Calculated properties

crystal, functional, closest Ir-Ir approach [Å]
Σ61 (954)[-111] symmetric tilt grain boundary in fcc Ir, r²SCAN, 2.52